Calculated properties

| compound | space group | case | theory | remark | result |
|---|---|---|---|---|---|
| amorphous In-Zn mixed oxide with a molar In-to-Zn ratio of 1:2 | - | O atom (bonded to 4 Zn; 3.12 Å from the defect) at an O vacancy holding one H (charge -1; as H on metal; the missing O was bonded to 4 Zn; nearest metals Zn at 1.7 Å, Zn at 1.8 Å, Zn at 2.3 Å, Zn at 3.2 Å and Zn at 3.4 Å) | HSE06 on r2SCAN geometries | such values missed their lab check; a learned potential made the glass; it may ionize in a larger cell; metals trap two of the electrons, and in HSE06 such forms are almost never as stable as charge +1; includes a lasting rearrangement of the glass | ¹⁷O NMR quadrupolar coupling parameter C_Q -2.24 MHz |
| monoclinic hafnium dioxide | P2₁/c, no. 14 | complex of Lu replacing Hf and interstitial Li, charge 0, atom: Li with 5 O at 1.81 to 2.19 Å, 2 Hf at 2.44 to 2.83 Å and 1 Lu at 2.59 Å, part of the defect | PBEsol ΔSCF on r2SCAN geometries | such values missed their lab check, which had only other elements | Li 1s core-level binding energy shift relative to substitutional Li on the Hf site in charge state -3 0.85 eV |
| clean Ge(100)-p(2×2) buckled-dimer surface after addition of 6.3 O atoms per nm² | - | recoil ejection of GeO from the surface, kick along the outward normal to the group GeO as a whole with ligands that it shared with its neighbours, which has 1 Ge-O and 1 O-Ge bonds to the surface and whose Ge is outermost, 1.28 nm² cell at 0 K, one trajectory after a recoil of 7.037 eV | r2SCAN molecular dynamics | - | vertical displacement of GeO at 14.9 fs 0.550 angstrom; vertical displacement of GeO at 32.14 fs 1.03 angstrom; vertical displacement of GeO at 56.14 fs 1.52 angstrom; vertical displacement of GeO at 86.14 fs 2.00 angstrom; vertical displacement of GeO at 125.14 fs 2.51 angstrom; vertical displacement of GeO at 170.14 fs 3.00 angstrom |
| AbC BcA-stacked PtSSe/PtSe₂ heterobilayer with PtSSe on top, ordered S-Pt-Se from the bottom | - | anion positions in capital letters, lowest plane first, strained to remove the lattice mismatch | DFT-LDA | not checked against measurements | energy of the valence band top measured from the vacuum level above -5.042 eV; CB edge position vs. top vacuum level -4.441 eV |
| hexagonal palladium silicide (Pd₂Si) | P6̄2m, no. 189 | solute Mg atoms, chemical potentials bounded by the elemental phases or spontaneous vacancy formation, competing compounds not considered | RPBE on r2SCAN geometries | the same calculation in r2SCAN missed its lab check; this route is in doubt | equilibrium activation energy Q for diffusion via Pd vacancies in the Pd-rich limit, measured from its lowest-energy site 4.35 eV; equilibrium Ea for Pd-vacancy-assisted diffusion from the ground-state site, Si-rich 1.49 eV |
| a-InGaZnO (In:Ga:Zn = 4:1:1) | - | O atom (bonded to 4 In; 2.88 Å from the defect) at an O vacancy (charge +2; the missing O was bonded to 4 In; nearest metals In at 2.0 Å, In at 2.6 Å, In at 2.6 Å, In at 2.7 Å and In at 3.6 Å) | r2SCAN meta-GGA | such values missed their lab check; a learned potential made the glass; includes a lasting rearrangement of the glass | ¹⁷O NMR quadrupolar coupling parameter C_Q -3.95 MHz; η (EFG) 0.53 |
| a-InGaZnO (In:Ga:Zn = 1:2:1) | - | O atom (bonded to 2 Ga and 1 Zn; 2.90 Å from the defect) at an O vacancy (charge 0; the missing O was bonded to 1 In, 1 Ga and 1 Zn; nearest metals Ga at 1.6 Å, Zn at 1.8 Å, In at 2.5 Å, Zn at 3.2 Å and Ga at 3.3 Å) | r2SCAN meta-GGA | such values missed their lab check; a learned potential made the glass; the sign means little, as η is near 1 | ¹⁷O NMR quadrupolar coupling parameter C_Q -4.84 MHz; η (EFG) 0.90 |
| SiHF₃* ⟶ SiHF₂* + F* on the Si-terminated ZrSi₂(021) surface (c < a < b) | - | - | optB88-vdW//rev-vdW-DF2 | the same calculation in rev-vdW-DF2 missed its lab check; DFT didn't follow the whole path | intrinsic activation energy of the surface step, from the adsorbed reactant 0.49 eV; transition-state level on the energy profile, with the gas-phase reactant as zero 0.21 eV |